Computed values

2H-MoS2 (space group P63/mmc), Al on Mo's site by HSE06 (remark: further charges may be stable) => zero-phonon line energy E_ZPL for capture of an electron by the defect with charge 0 1.06 eV, relaxation energy for electron capture in charge state 0 0.02 eV, vertical emission energy for radiative electron capture by the 0 state 1.04 eV, photoluminescence linewidth at 300 K for recombination of a conduction-band electron with the defect in charge state 0 0.08 eV
InAuS (space group P21/c, monoclinic), In_{S} by r2SCAN with HSE06 band edges (remark: further charges may be stable) => zero-phonon line energy E_ZPL for capture of a hole by the defect with charge +2 0.69 eV, Franck-Condon shift d_FC for capture of a hole by a center of charge +2 0.16 eV, average phonon energy ⟨ħω⟩ for hole trapping at a defect of charge +2 17 meV, lower bound on the Huang–Rhys factor S for hole capture in charge state +2 9.8, classical energy barrier for hole capture by multiphonon emission at charge +2 0.44 eV, E_em (radiative h⁺ capture, initial charge +2) 0.53 eV